Calculations on Cs₃Cl₂Br in P-6m2, #187 (under uniaxial strain of +1.6% in the [0001] direction) with PBEsol yield a ⟨ε⊥⟩ of -0.537 %.